Computed values

formula, symmetry, functional, result
KPbBiSe3, P21/m, r2SCAN with spin–orbit coupling, valence-band spin-splitting energy 0.00 meV; k-linear spin-splitting coefficient of the valence band 0.00 eV Å; spin-orbit-induced spin splitting in the conduction band 0.00 meV; SOC-induced spin-splitting parameter α (conduction band) 0.00 eV Å
CsKGeTeS2, C2/m, r2SCAN with spin–orbit coupling, valence-band spin-splitting energy 0.00 meV; k-linear spin-splitting coefficient of the valence band 0.00 eV Å; spin-orbit-induced spin splitting in the conduction band 0.00 meV; SOC-induced spin-splitting parameter α (conduction band) 0.00 eV Å
Ra3As2S8, P-3m1, r2SCAN with spin–orbit coupling, valence-band spin-splitting energy 0.00 meV; k-linear spin-splitting coefficient of the valence band 0.00 eV Å; spin-orbit-induced spin splitting in the conduction band 0.00 meV; SOC-induced spin-splitting parameter α (conduction band) 0.00 eV Å
triclinic C6H4O4N2·2H2O, #2, r2SCAN with spin–orbit coupling, valence-band spin-splitting energy 0.00 meV; k-linear spin-splitting coefficient of the valence band 0.00 eV Å; spin-orbit-induced spin splitting in the conduction band 0.00 meV; SOC-induced spin-splitting parameter α (conduction band) 0.00 eV Å
tetragonal Rb2Na4Be2O5, #136, r2SCAN with spin–orbit coupling, valence-band spin-splitting energy 0.00 meV; k-linear spin-splitting coefficient of the valence band 0.00 eV Å; spin-orbit-induced spin splitting in the conduction band 0.00 meV; SOC-induced spin-splitting parameter α (conduction band) 0.00 eV Å
tetragonal Ba3In2O6, #139, r2SCAN with spin–orbit coupling, valence-band spin-splitting energy 0.00 meV; k-linear spin-splitting coefficient of the valence band 0.00 eV Å; spin-orbit-induced spin splitting in the conduction band 0.00 meV; SOC-induced spin-splitting parameter α (conduction band) 0.00 eV Å
orthorhombic Cs5AtBr4, #71, r2SCAN with spin–orbit coupling, valence-band spin-splitting energy 0.00 meV; k-linear spin-splitting coefficient of the valence band 0.00 eV Å; spin-orbit-induced spin splitting in the conduction band 0.00 meV; SOC-induced spin-splitting parameter α (conduction band) 0.00 eV Å
orthorhombic CaZnOSe, #62, r2SCAN with spin–orbit coupling, valence-band spin-splitting energy 0.00 meV; k-linear spin-splitting coefficient of the valence band 0.00 eV Å; spin-orbit-induced spin splitting in the conduction band 0.00 meV; SOC-induced spin-splitting parameter α (conduction band) 0.00 eV Å
monoclinic ZrTeS2, #11, r2SCAN with spin–orbit coupling, valence-band spin-splitting energy 0.00 meV; k-linear spin-splitting coefficient of the valence band 0.00 eV Å; spin-orbit-induced spin splitting in the conduction band 0.00 meV; SOC-induced spin-splitting parameter α (conduction band) 0.00 eV Å
cubic CsSn, #218, r2SCAN with spin–orbit coupling, valence-band spin-splitting energy 7 meV; spin-orbit-induced spin splitting in the conduction band 0.00 meV
C6H8N4S, C2/c, r2SCAN with spin–orbit coupling, valence-band spin-splitting energy 0.00 meV; k-linear spin-splitting coefficient of the valence band 0.00 eV Å; spin-orbit-induced spin splitting in the conduction band 0.00 meV; SOC-induced spin-splitting parameter α (conduction band) 0.00 eV Å
tetragonal strontium disulfide, #140, r2SCAN with spin–orbit coupling, valence-band spin-splitting energy 0.00 meV; k-linear spin-splitting coefficient of the valence band 0.00 eV Å; spin-orbit-induced spin splitting in the conduction band 0.00 meV; SOC-induced spin-splitting parameter α (conduction band) 0.00 eV Å
monoclinic Sr2Mg(OH)6, #14, r2SCAN with spin–orbit coupling, valence-band spin-splitting energy 0.00 meV; k-linear spin-splitting coefficient of the valence band 0.00 eV Å; spin-orbit-induced spin splitting in the conduction band 0.00 meV; SOC-induced spin-splitting parameter α (conduction band) 0.00 eV Å
tetragonal KLi2SbS4, #121, r2SCAN with spin–orbit coupling, valence-band spin-splitting energy 17 meV; k-linear spin-splitting coefficient of the valence band 0.19 eV Å; spin-orbit-induced spin splitting in the conduction band 0.00 meV
monoclinic K2AgYCl6, #14, r2SCAN with spin–orbit coupling, valence-band spin-splitting energy 0.00 meV; k-linear spin-splitting coefficient of the valence band 0.00 eV Å; spin-orbit-induced spin splitting in the conduction band 0.00 meV; SOC-induced spin-splitting parameter α (conduction band) 0.00 eV Å
orthorhombic LaAg5Te4, #71, r2SCAN with spin–orbit coupling, valence-band spin-splitting energy 0.00 meV; k-linear spin-splitting coefficient of the valence band 0.00 eV Å; spin-orbit-induced spin splitting in the conduction band 0.00 meV; SOC-induced spin-splitting parameter α (conduction band) 0.00 eV Å
monoclinic Na2LiAg3Cl6, #12, r2SCAN with spin–orbit coupling, valence-band spin-splitting energy 0.00 meV; k-linear spin-splitting coefficient of the valence band 0.00 eV Å; spin-orbit-induced spin splitting in the conduction band 0.00 meV; SOC-induced spin-splitting parameter α (conduction band) 0.00 eV Å
NaPaN2, R-3m, r2SCAN with spin–orbit coupling, valence-band spin-splitting energy 0.00 meV; k-linear spin-splitting coefficient of the valence band 0.00 eV Å; spin-orbit-induced spin splitting in the conduction band 0.00 meV; SOC-induced spin-splitting parameter α (conduction band) 0.00 eV Å
tetragonal Tl2InGaTe4, #121, r2SCAN with spin–orbit coupling, valence-band spin-splitting energy 0.00 meV; spin-orbit-induced spin splitting in the conduction band 2 meV
triclinic C16H28N2O10PtS4, #2, r2SCAN with spin–orbit coupling, valence-band spin-splitting energy 0.00 meV; k-linear spin-splitting coefficient of the valence band 0.00 eV Å; spin-orbit-induced spin splitting in the conduction band 0.00 meV; SOC-induced spin-splitting parameter α (conduction band) 0.00 eV Å
tetragonal RaLa2ZnS5, #140, r2SCAN with spin–orbit coupling, valence-band spin-splitting energy 0.00 meV; k-linear spin-splitting coefficient of the valence band 0.00 eV Å; spin-orbit-induced spin splitting in the conduction band 0.00 meV; SOC-induced spin-splitting parameter α (conduction band) 0.00 eV Å
cubic Ba2PdZrO6, #225, r2SCAN with spin–orbit coupling, valence-band spin-splitting energy 0.00 meV; k-linear spin-splitting coefficient of the valence band 0.00 eV Å; spin-orbit-induced spin splitting in the conduction band 0.00 meV; SOC-induced spin-splitting parameter α (conduction band) 0.00 eV Å
orthorhombic Hg2Zn2O2(SeO4)2·H2O, #57, r2SCAN with spin–orbit coupling, valence-band spin-splitting energy 0.00 meV; k-linear spin-splitting coefficient of the valence band 0.00 eV Å; spin-orbit-induced spin splitting in the conduction band 0.00 meV; SOC-induced spin-splitting parameter α (conduction band) 0.00 eV Å
monoclinic KBBr3, #14, r2SCAN with spin–orbit coupling, valence-band spin-splitting energy 0.00 meV; k-linear spin-splitting coefficient of the valence band 0.00 eV Å; spin-orbit-induced spin splitting in the conduction band 0.00 meV; SOC-induced spin-splitting parameter α (conduction band) 0.00 eV Å
monoclinic LiPaI6, #5, r2SCAN with spin–orbit coupling, valence-band spin-splitting energy 2 meV; k-linear spin-splitting coefficient of the valence band 0.05 eV Å; spin-orbit-induced spin splitting in the conduction band 2 meV
rhombohedral Cs2HfTe3O12, #166, r2SCAN with spin–orbit coupling, valence-band spin-splitting energy 0.00 meV; k-linear spin-splitting coefficient of the valence band 0.00 eV Å; spin-orbit-induced spin splitting in the conduction band 0.00 meV; SOC-induced spin-splitting parameter α (conduction band) 0.00 eV Å
monoclinic strontium tetrachloroaluminate, #13, r2SCAN with spin–orbit coupling, valence-band spin-splitting energy 0.00 meV; k-linear spin-splitting coefficient of the valence band 0.00 eV Å; spin-orbit-induced spin splitting in the conduction band 0.00 meV; SOC-induced spin-splitting parameter α (conduction band) 0.00 eV Å
trigonal LiGaZrCl6, #163, r2SCAN with spin–orbit coupling, valence-band spin-splitting energy 0.00 meV; k-linear spin-splitting coefficient of the valence band 0.00 eV Å; spin-orbit-induced spin splitting in the conduction band 0.00 meV; SOC-induced spin-splitting parameter α (conduction band) 0.00 eV Å
orthorhombic BaCaPb, #62, r2SCAN with spin–orbit coupling, valence-band spin-splitting energy 0.00 meV; k-linear spin-splitting coefficient of the valence band 0.00 eV Å; spin-orbit-induced spin splitting in the conduction band 0.00 meV; SOC-induced spin-splitting parameter α (conduction band) 0.00 eV Å
orthorhombic SrZnSnSe4, #40, r2SCAN with spin–orbit coupling, valence-band spin-splitting energy 6 meV; k-linear spin-splitting coefficient of the valence band 0.09 eV Å; spin-orbit-induced spin splitting in the conduction band 0.00 meV; SOC-induced spin-splitting parameter α (conduction band) 0.07 eV Å
Cs2TlBiO4, I-4, r2SCAN with spin–orbit coupling, valence-band spin-splitting energy 6 meV; k-linear spin-splitting coefficient of the valence band 0.11 eV Å; spin-orbit-induced spin splitting in the conduction band 310 meV
orthorhombic NaCaAs, #62, r2SCAN with spin–orbit coupling, valence-band spin-splitting energy 0.00 meV; k-linear spin-splitting coefficient of the valence band 0.00 eV Å; spin-orbit-induced spin splitting in the conduction band 0.00 meV; SOC-induced spin-splitting parameter α (conduction band) 0.00 eV Å